Computed values

With PBEsol, we obtain for the Mg₂GeSi₂O₈ (001) surface (C2/m) (d_slab = 15.2 Å) a surface energy of 1.6 J/m2.

With LDA, we obtain for the (001) surface of TiCuB (Cmcm) (4.5 Å film) (remark: doubtful: it includes the strain energy of another functional's geometry) a surface energy of 3.2 J/m2.

Calculations on the HgP₂ (001) surface (P4₃2₁2) (d_slab = 19.6 Å) with PBEsol yield a surface energy of 0.4 J/m2.

With HSE12, we obtain for the CoAg₃Cu₂ (100) surface (C2/m) (d_slab = 8.2 Å) (remark: doubtful: it includes the strain energy of another functional's geometry) a surface energy of 1.1 J/m2.

Calculations on the AlGa₂N₃ (100) surface (Cmc2₁) (d_slab = 14.2 Å) with r²SCAN yield a surface energy of 2.0 J/m2.

With PBEsol, we obtain for the La₂NiRuO₆ (010) surface (P2₁/c) (d_slab = 8.5 Å) (remark: doubtful) a surface energy of 1.3 J/m2.

Calculations on the (010) surface of Hf2NiGeSi (C2/m) (3.9 Å film) with r²SCAN yield a surface energy of 2.2 J/m2.

Calculations on the (010) surface of ZrTi5C6 (C2/m) (13.9 Å film) with HSE06 (remark: doubtful: it includes the strain energy of another functional's geometry) yield a surface energy of 4.0 J/m2.

Calculations on the Mn₂Ag₂AlS₆ (010) surface (C2/m) (d_slab = 15.2 Å) with HSE06 (remark: doubtful: it includes the strain energy of another functional's geometry) yield a surface energy of 0.3 J/m2.

With HSE06, we obtain for the MgCdS₂ (010) surface (Pna2₁) (d_slab = 8.1 Å) a surface energy of 0.5 J/m2.

Calculations on the Zr₃Fe (110) surface (P4/mmm) (d_slab = 6.8 Å) with HSE06 (remark: doubtful: it includes the strain energy of another functional's geometry) yield a surface energy of 1.6 J/m2.

Calculations on the Sc₄ZnC₂Bi (11-20) surface (P-6m2) (d_slab = 5.0 Å) with r²SCAN yield a surface energy of 1.5 J/m2.

With PBEsol, we obtain for the ScAlTa₂O₈ (010) surface (Cmmm) (d_slab = 10.1 Å) a surface energy of 0.5 J/m2.

Calculations on the (10-11) surface of AlB2-type MgB2 (P6/mmm) (8.5 Å film) with r²SCAN yield a surface energy of 1.9 J/m2.

With PBEsol, we obtain for the NbRu₅Si₄ (101) surface (P4/mmm) (d_slab = 8.6 Å) a surface energy of 3.0 J/m2.

With PET-OMat-S (machine-learned potential), we obtain for the (010) surface of ThTlTe2Br (P21/m) (6.7 Å film) a surface energy of 0.3 J/m2.